{"formula": "monoclinic La2Cu2AsP", "sg": "C2/m", "xc": "GGA-PBEsol", "volume [Å³/atom]": 20.0}
{"formula": "Rb2K2HClBr2", "sg": "P2/m", "xc": "HSE", "volume [Å³/atom]": 35.6}